Calculated properties

When tetragonal Ag₂LiSO₄F (space group P4̄2m, No. 111) is calculated with SevenNet-l3i5 (machine-learned potential) (remark: doubtful: the cell and its end members may not have kept one structure), the energy of mixing from Ag3SO4F and Li3SO4F in the P-43m structure is 20.57 meV/atom.